GGA-PBEsol gives Ti4SnGeO12 (space group C222) (remark: doubtful: the cell and its end members may not have kept one structure) an enthalpy of mixing ΔH_mix from the C222 end members Ti2SnO6 and Ti2GeO6 of 2.606 meV per atom.